Simulation summary

| crystal | symmetry | theory | remark | formation energy [eV/atom] |
|---|---|---|---|---|
| B8N2AsP3Sb2 | C2 | LDA | doubtful: it includes the strain energy of another functional's geometry | -0.16 |
| ZrTiPt10 | C2/m | SevenNet-l3i5 (machine-learned potential) | - | -0.70 |
| HfFeNiSi2 | Cccm | PBEsol | - | -0.78 |
| WNi7 | Fm-3m | LDA | doubtful: it includes the strain energy of another functional's geometry | -0.01 |
| Zr5Ga2C3 | R-3m | optB86b-vdW | doubtful: it includes the strain energy of another functional's geometry | -0.87 |
| Nb4TiC5 | R-3m | r²SCAN+rVV10 | doubtful: it includes the strain energy of another functional's geometry | -0.79 |
| In4AlP4Sb | R3m | vdW-DF2 | doubtful: it includes the strain energy of another functional's geometry | -0.20 |
| ZrNb3Co | R3m | HSE06 | doubtful: it includes the strain energy of another functional's geometry | 0.25 |